## O_i in amorphous InGaZnO4 with a low mass density of 5.24 g/cm³, site mean
DD-PBE0 results
remark: a learned potential made the glass; not checked against measurements, and a related check on crystals missed
(0/−2) charge transition level below the CBM: 1.58 eV
(0/−2) charge transition level above the VBM: 2.19 eV